formula  space group  system  functional  remark  result
Ca3(BO3)P  P63/mmc  holes  HSE06 with spin–orbit coupling  -  highest power factor over relaxation time (300 K) 45 ×10¹⁰ W/(m K² s); highest power factor over relaxation time (600 K) 65 ×10¹⁰ W/(m K² s); highest power factor over relaxation time (900 K) 73 ×10¹⁰ W/(m K² s)
C6H4Ag2N2O5  P21/c  Cl on O's site, site 4e at 0.18 0.52 0.25, in equilibrium with the phases into which the crystal would decompose  r²SCAN+rVV10 with HSE06 band edges  further charges may be stable  formation energy with Fermi level at valence band top (charge +1) -0.36 eV
Cs2SeCl2F4  I4/mmm  -  r²SCAN+rVV10 shifted to the HSE06 gap  -  Abbe number 11
wolframite-type indium vanadate  P2/c  native vanadium interstitial, under the most favorable growth conditions for the defect  r²SCAN with HSE06 band edges  further charges may be stable  formation energy with Fermi level in mid gap -2.04 eV